## Ge$_{7}$Si$_{6}$C$_{3}$ (space group R3m), As on the Ge site (site 1 of 7), with 4.76% arsenic
PBEsol results
DOS near E$_{F}$ (about ±0.4 eV): 0.185 states/eV per atom

## Ta2Ni2GeSi (space group Pmc21), (010) surface, 14.1 Å film
r2SCAN results
average nearest-neighbor distance: 2.410 Å
film thickness (nucleus to nucleus): 12.98 Å
shortest nearest-neighbor distance: 2.284 Å